{"compound": "Sr2FeNbO6", "space_group": "Fm-3m", "method": "HLE17", "net moment [μB/atom]": 0.50}
{"compound": "ordered GaP0.2As0.8", "space_group": "No. 44", "system": "under biaxial strain of +1.5% in the (001) plane", "method": "PBEsol", "energy relative to the unstrained cell [meV/atom]": 3.394, "mean in-plane stress, positive in tension [GPa]": 1.700}
{"compound": "CoCr10Fe", "space_group": "No. 139", "method": "SevenNet-0 (machine-learned potential)", "bulk modulus [GPa]": 237}
{"compound": "Ag2GaY4Zn", "space_group": "No. 166", "method": "r2SCAN", "density of states within about 0.2 eV of the Fermi level [states/eV per atom]": 0.643}
{"compound": "InScSe2", "space_group": "No. 164", "system": "fixed ScInTe2 cell", "method": "PBEsol", "elastic constant C44 [GPa]": 6.27, "Poisson's ratio (Hill average)": 0.237, "longitudinal speed of sound in a polycrystal [km/s]": 2.838, "transverse speed of sound in a polycrystal [km/s]": 1.665, "elastic Debye temperature [K]": 177.6}
{"compound": "Mg6Se5Te", "space_group": "No. 12", "method": "WC", "calculated band gap [eV]": 0.94}
{"compound": "Ag6GaZn", "space_group": "No. 187", "system": "under 3 GPa", "method": "r2SCAN", "reflectance at 589 nm [%]": 82.94, "refractive index at 589 nm": 0.883, "extinction coefficient at 589 nm": 4.143, "refractive index at 193 nm": 1.049, "extinction coefficient at 193 nm": 1.451}
{"compound": "CdPb2SSnTe3", "space_group": "No. 6", "method": "PET-MAD-S 1.6 (machine-learned potential)", "volume [Å³/atom]": 31.2}